Within HSE06, MgY$_{2}$Ni$_{9}$ (space group R3m) ((10$\bar{1}$0)-plane biaxial strain: +0.75%) is found to have a total magnetic moment per atom of 0.27 μ_B/atom.

Ga5Al2N7 (space group Imm2) (Imm2 order with 29% unlike pairs) was studied in PBEsol, where its directional harmonic mean hole mass ⟨1/m$_{h}$*⟩⁻¹ equals 0.669 m_e.